First-principles data

| compound | case | functional | remark | result |
|---|---|---|---|---|
| H-terminated Si(001)-(2×1) | band of the antisymmetric B-H stretch of BH2 bonded to two Ge (one mode per cell) at the reacting site after the step BH3(g) + H* → BH2* + H2(g) (at a surface Ge atom next to Ge), 2.4 nm² supercell | rev-vdW-DF2 | the product may have lower forms | mean internuclear distance r of the bonds taking part in the stretch 1.207 angstrom |
| α-cristobalite SiO2(101) with 4.9 single silanols per nm² | band of the O-H stretch of weakly hydrogen-bonded OH bonded to Si (2 modes per cell) at the reacting site before the step O-H* + SiMe2(NMe2)2 → O-SiMe2(NMe2)* + HNMe2, 1.6 nm² cell | r²SCAN+rVV10 | - | mean internuclear distance r of the bonds taking part in the stretch 0.968 angstrom; interatomic force constant along the bond axis, from the Cartesian Hessian 47.1 eV/Å²; hydrogen-to-oxygen distance in the hydrogen bond 2.30 angstrom |
| bare β-Si3N4(0001) | band of the symmetric C-H stretch of CH2 bonded to C and N (one mode per cell) at the reacting site after the step Hf(NEtMe)4 → Hf(NEtMe)3* + NEtMe*, 1.5 nm² cell | DFT-PBEsol | the product may have lower forms | mean internuclear distance r of the bonds taking part in the stretch 1.120 angstrom |